Calculated properties

Fe6Ga2B [P-62m] by GGA-PBEsol -> Voigt–Reuss–Hill shear modulus 80.47 GPa, polycrystalline Young's modulus (Hill) 207.3 GPa, elastic constant C11 266.0 GPa, elastic constant C12 123.1 GPa, elastic constant C13 121.6 GPa, elastic constant C33 210.5 GPa
Tl2ZrSe3 [P2_1/m] by GGA-PBEsol -> Voigt–Reuss–Hill shear modulus 18.74 GPa, polycrystalline Young's modulus (Hill) 47.19 GPa, Poisson's ratio (Hill) 0.259, longitudinal acoustic velocity (polycrystalline average) 2.769 km s⁻¹, transverse acoustic velocity v_T in polycrystalline form 1.580 km s⁻¹
Co8Ga [I4/mmm] by PET-OMat-S (machine-learned potential) -> Voigt–Reuss–Hill shear modulus 84.41 GPa, polycrystalline Young's modulus (Hill) 217.0 GPa, elastic constant C11 296.6 GPa, elastic constant C12 79.26 GPa, elastic constant C13 131.7 GPa, elastic constant C33 239.2 GPa
Cd2ZnTe3 [C2] by PET-MAD-S 1.6 (machine-learned potential) -> Voigt–Reuss–Hill shear modulus 16.36 GPa, polycrystalline Young's modulus (Hill) 43.28 GPa, Poisson's ratio (Hill) 0.323, longitudinal acoustic velocity (polycrystalline average) 3.320 km s⁻¹, transverse acoustic velocity v_T in polycrystalline form 1.697 km s⁻¹, Θ_D (elastic) 176.8 K
ZrMoHfTaC2N2 [C2/m] by PET-MAD-S 1.6 (machine-learned potential) -> Voigt–Reuss–Hill shear modulus 134.7 GPa, polycrystalline Young's modulus (Hill) 341.4 GPa, maximum zone-centre phonon frequency ω_max of the modelled cell 634.9 cm⁻¹, Poisson's ratio (Hill) 0.268, longitudinal acoustic velocity (polycrystalline average) 6.246 km s⁻¹, transverse acoustic velocity v_T in polycrystalline form 3.518 km s⁻¹
BaPdNiGa [R3m] by MACE-MPA-0 (machine-learned potential) -> Voigt–Reuss–Hill shear modulus 19.67 GPa, polycrystalline Young's modulus (Hill) 52.17 GPa, elastic constant C11 99.49 GPa, elastic constant C12 51.06 GPa, elastic constant C13 20.44 GPa, elastic constant C33 78.91 GPa
Ba2CaB2S6 [C2/m] by PET-OMAD-S (machine-learned potential) -> Voigt–Reuss–Hill shear modulus 18.91 GPa, polycrystalline Young's modulus (Hill) 49.13 GPa, Poisson's ratio (Hill) 0.299, longitudinal acoustic velocity (polycrystalline average) 4.381 km s⁻¹, transverse acoustic velocity v_T in polycrystalline form 2.345 km s⁻¹, Θ_D (elastic) 273.4 K
RbKMg2Sb2 [P4mm] by PET-OMAD-S (machine-learned potential) -> Voigt–Reuss–Hill shear modulus 13.34 GPa, polycrystalline Young's modulus (Hill) 33.23 GPa, elastic constant C11 47.92 GPa, elastic constant C12 9.14 GPa, elastic constant C13 13.15 GPa, elastic constant C33 31.20 GPa
AgIn2AsSe2 [I-4m2] by GGA-PBEsol -> Voigt–Reuss–Hill shear modulus 17.34 GPa, polycrystalline Young's modulus (Hill) 47.03 GPa, elastic constant C11 84.48 GPa, elastic constant C12 32.30 GPa, elastic constant C13 46.74 GPa, elastic constant C33 68.48 GPa
Pd3PtNi6 [Pm] by EAM (force field) -> Voigt–Reuss–Hill shear modulus 48.64 GPa, polycrystalline Young's modulus (Hill) 133.2 GPa, maximum zone-centre phonon frequency ω_max of the modelled cell 273.4 cm⁻¹, E_mix (ref. Pt2Ni3 and Pd2Ni3, both Pm) 21.19 meV/atom, Poisson's ratio (Hill) 0.369, longitudinal acoustic velocity (polycrystalline average) 4.524 km s⁻¹
La6IrRhO14 [C2/m] by r²SCAN (remark: doubtful) -> Voigt–Reuss–Hill shear modulus 60.68 GPa, polycrystalline Young's modulus (Hill) 156.5 GPa, E_mix (ref. La3IrO7 and La3RhO7, both Cmcm) -10.26 meV/atom, Poisson's ratio (Hill) 0.290, longitudinal acoustic velocity (polycrystalline average) 5.392 km s⁻¹, transverse acoustic velocity v_T in polycrystalline form 2.934 km s⁻¹
Cu6TaVTe8 [P-4m2] by MACE-MPA-0 (machine-learned potential) -> Voigt–Reuss–Hill shear modulus 20.37 GPa, polycrystalline Young's modulus (Hill) 49.43 GPa, elastic constant C11 56.62 GPa, elastic constant C12 13.13 GPa, elastic constant C13 16.30 GPa, elastic constant C33 53.63 GPa
In2Ga3Al2P7 [R3m] by PET-OMat-S (machine-learned potential) -> Voigt–Reuss–Hill shear modulus 41.43 GPa, polycrystalline Young's modulus (Hill) 104.2 GPa, elastic constant C11 132.1 GPa, elastic constant C12 43.17 GPa, elastic constant C13 36.30 GPa, elastic constant C33 149.1 GPa
Ba6Au3Sb2As [Immm] by r²SCAN -> Voigt–Reuss–Hill shear modulus 19.70 GPa, polycrystalline Young's modulus (Hill) 49.90 GPa, E_mix (ref. Ba2AuSb and Ba2AuAs, both Fm-3m) 0.678 meV/atom, Poisson's ratio (Hill) 0.266, longitudinal acoustic velocity (polycrystalline average) 2.962 km s⁻¹, transverse acoustic velocity v_T in polycrystalline form 1.672 km s⁻¹
Hf4VN4 [I4/m] by PET-OMat-S (machine-learned potential) -> Voigt–Reuss–Hill shear modulus 110.3 GPa, polycrystalline Young's modulus (Hill) 281.9 GPa, elastic constant C11 327.2 GPa, elastic constant C12 178.9 GPa, elastic constant C13 107.3 GPa, elastic constant C33 460.6 GPa
TiSn4S8Se2 [C2/m] by PET-OMAD-S+D3(BJ) (machine-learned potential) -> Voigt–Reuss–Hill shear modulus 26.34 GPa, polycrystalline Young's modulus (Hill) 66.18 GPa, Poisson's ratio (Hill) 0.256
Y2CuGa [Fm-3m] by SevenNet-0 (machine-learned potential) -> Voigt–Reuss–Hill shear modulus 20.47 GPa, polycrystalline Young's modulus (Hill) 55.54 GPa, elastic constant C11 90.04 GPa, elastic constant C12 52.08 GPa, elastic constant C44 21.52 GPa, Poisson's ratio (Hill) 0.357
PtNi3Al6 [P3m1] by MACE-MPA-0 (machine-learned potential) -> Voigt–Reuss–Hill shear modulus 80.71 GPa, polycrystalline Young's modulus (Hill) 204.2 GPa, elastic constant C11 234.8 GPa, elastic constant C12 91.49 GPa, elastic constant C13 88.01 GPa, elastic constant C33 306.8 GPa
K3H2F [Immm] by SevenNet-l3i5 (machine-learned potential) -> Voigt–Reuss–Hill shear modulus 13.41 GPa, polycrystalline Young's modulus (Hill) 33.32 GPa, Poisson's ratio (Hill) 0.242, longitudinal acoustic velocity (polycrystalline average) 4.726 km s⁻¹, transverse acoustic velocity v_T in polycrystalline form 2.757 km s⁻¹, Θ_D (elastic) 326.4 K
cubic antiperovskite Ba3SnO by AM05 -> Voigt–Reuss–Hill shear modulus 28.13 GPa, polycrystalline Young's modulus (Hill) 68.72 GPa, elastic constant C11 76.59 GPa, elastic constant C12 23.40 GPa, elastic constant C44 29.20 GPa, Poisson's ratio (Hill) 0.222
CoPtCu [I4mm] by EAM (force field) -> Voigt–Reuss–Hill shear modulus 53.93 GPa, polycrystalline Young's modulus (Hill) 146.5 GPa, elastic constant C11 263.5 GPa, elastic constant C12 117.1 GPa, elastic constant C13 153.2 GPa, elastic constant C33 190.2 GPa
Zr3Ti2NbSn2Pb [Amm2] by PET-OMat-S (machine-learned potential) -> Voigt–Reuss–Hill shear modulus 41.92 GPa, polycrystalline Young's modulus (Hill) 111.8 GPa, maximum zone-centre phonon frequency ω_max of the modelled cell 258.6 cm⁻¹, E_mix (ref. Zr3Ti3Sn2Pb and Zr3Nb3Sn2Pb, both P-62m) -4.773 meV/atom, Poisson's ratio (Hill) 0.334, longitudinal acoustic velocity (polycrystalline average) 4.644 km s⁻¹
Mn3Co5Ni2 [P4/mmm] by PET-OMat-S (machine-learned potential) (remark: not the ground state) -> Voigt–Reuss–Hill shear modulus 78.97 GPa, polycrystalline Young's modulus (Hill) 173.0 GPa, elastic constant C11 177.1 GPa, elastic constant C12 -50.16 GPa, elastic constant C13 69.21 GPa, elastic constant C33 184.0 GPa
MgZrNi2 [Amm2] by SevenNet-0 (machine-learned potential) -> Voigt–Reuss–Hill shear modulus 22.56 GPa, polycrystalline Young's modulus (Hill) 63.57 GPa, Poisson's ratio (Hill) 0.409, longitudinal acoustic velocity (polycrystalline average) 4.961 km s⁻¹, transverse acoustic velocity v_T in polycrystalline form 1.946 km s⁻¹, Θ_D (elastic) 259.3 K
NbCuAl [I4mm] by PET-OMat-S (machine-learned potential) -> Voigt–Reuss–Hill shear modulus 73.20 GPa, polycrystalline Young's modulus (Hill) 188.6 GPa, elastic constant C11 241.4 GPa, elastic constant C12 96.35 GPa, elastic constant C13 120.9 GPa, elastic constant C33 182.5 GPa
Ga5P2As2Sb [Cm] by PET-OMAD-S (machine-learned potential) -> Voigt–Reuss–Hill shear modulus 37.20 GPa, polycrystalline Young's modulus (Hill) 93.81 GPa, maximum zone-centre phonon frequency ω_max of the modelled cell 353.4 cm⁻¹, Poisson's ratio (Hill) 0.261, calculated Vickers hardness (empirical relation) 5.617 GPa, longitudinal acoustic velocity (polycrystalline average) 4.790 km s⁻¹
Ir6Rh6Ti3Al [Fmm2] by PET-OMAD-S (machine-learned potential) -> Voigt–Reuss–Hill shear modulus 145.8 GPa, polycrystalline Young's modulus (Hill) 370.1 GPa, maximum zone-centre phonon frequency ω_max of the modelled cell 289.5 cm⁻¹, E_mix (ref. Ir3Rh3Al2 and Ir3Rh3Ti2, both Pmmm) -6.347 meV/atom, Poisson's ratio (Hill) 0.269, longitudinal acoustic velocity (polycrystalline average) 5.627 km s⁻¹
Fe7Co [P-6m2] by SevenNet-l3i5 (machine-learned potential) -> Voigt–Reuss–Hill shear modulus 106.2 GPa, polycrystalline Young's modulus (Hill) 276.4 GPa, elastic constant C11 403.0 GPa, elastic constant C12 230.0 GPa, elastic constant C13 100.7 GPa, elastic constant C33 429.2 GPa
ordered CsNa0.5Li0.5Te0.5Se0.5 [I2_12_12_1] by PET-OMat-S+D3(BJ) (machine-learned potential) -> Voigt–Reuss–Hill shear modulus 8.93 GPa, polycrystalline Young's modulus (Hill) 23.02 GPa, maximum zone-centre phonon frequency ω_max of the modelled cell 271.9 cm⁻¹, E_mix (ref. Cs2NaLiTe2 and Cs2NaLiSe2, both P-4m2) 10.14 meV/atom, Poisson's ratio (Hill) 0.289, longitudinal acoustic velocity (polycrystalline average) 2.702 km s⁻¹
Ni6SiS2 [I4mm] by MACE-MPA-0 (machine-learned potential) -> Voigt–Reuss–Hill shear modulus 52.45 GPa, polycrystalline Young's modulus (Hill) 139.6 GPa, elastic constant C11 190.8 GPa, elastic constant C12 94.72 GPa, elastic constant C13 113.0 GPa, elastic constant C33 224.6 GPa
Ta4Ru5Zn [P4/mmm] by PET-OMat-S (machine-learned potential) -> Voigt–Reuss–Hill shear modulus 63.13 GPa, polycrystalline Young's modulus (Hill) 172.9 GPa, elastic constant C11 266.2 GPa, elastic constant C12 209.0 GPa, elastic constant C13 183.9 GPa, elastic constant C33 299.4 GPa
Li9Sb2As [Immm] by MACE-MPA-0 (machine-learned potential) -> Voigt–Reuss–Hill shear modulus 28.17 GPa, polycrystalline Young's modulus (Hill) 66.53 GPa, maximum zone-centre phonon frequency ω_max of the modelled cell 397.0 cm⁻¹, E_mix (ref. Li3Sb and Li3As, both Fm-3m) 6.699 meV/atom, Poisson's ratio (Hill) 0.181, longitudinal acoustic velocity (polycrystalline average) 4.771 km s⁻¹